First-principles data

formula & case & theory & remark & result \\
\hline
Si(110):H with one Si–H bond per top-layer atom & reaction Ge2H6 → GeH2(GeH3)* + H* (opening one of the surface's Si-Si bonds), surface cell area 1.25 nm² & r2SCAN+rVV10 & other bonds change too & product-state length of the newly formed Ge–Si bond 2.39 Å; product-state length of the newly formed H–Si bond 1.49 Å \\
wurtzite CoO(0001) with 5.7 bridging OH per nm² (a model of cobalt's native oxide) & reaction MoO2Cl2 → MoO2Cl* + Cl* at a full inhibitor layer of acetylacetone (enol) (bound by Hacac + OH* → C5H7O2* + H2O; 2.8 per nm²), 1.40 nm² cell, gas at 10 Pa & transition-state theory on r2SCAN+rVV10 & not checked against measurements; a lower path may exist; from a constrained structure, not a true saddle; its electronic state is in doubt; the top may be a constrained point on the way into the layer; with estimated vibrations & lg(A/s⁻¹) for the forward reaction of the adsorbed reactant, T = 400 °C 13.8; log10 k_fwd (k_fwd in s⁻¹, adsorbed reactant) at 400 °C -0.5 \\
hydrogen-terminated 4H-SiC(0001) surface with one H bonded to each topmost Si & reaction Si-H* + MoF6 → Si-F* + MoHF5, cell footprint 0.98 nm², gas pressure set to 10 Pa & transition-state theory on HSE06-D3(BJ)//r2SCAN+rVV10 & r2SCAN+rVV10 missed its lab check on sticking probabilities; on the hexagonally stacked one of this polytype's two terraces & log10(k_rev/s⁻¹) at 250 °C -4.3; log10 of the reactive uptake coefficient at 250 °C -14.8 \\
amorphous HfO2 with 6.7 OH per nm² & reaction HfCl4 → HfCl3* + Cl* at a full inhibitor layer of benzotriazole (bound by benzotriazole + OH* → C6H4N3* + H2O; 4.2 per nm²), less one molecule per cell,, 1.19 nm² cell, gas at 10 Pa & transition-state theory on ωB97M-V//r2SCAN+rVV10 & not checked against measurements; from a constrained structure, not a true saddle; one patch of a glass that a learned potential made; other bonds change too; the top may be a constrained point on the way into the layer; with estimated vibrations & log10(k_rev/s⁻¹) at 250 °C 1.8 \\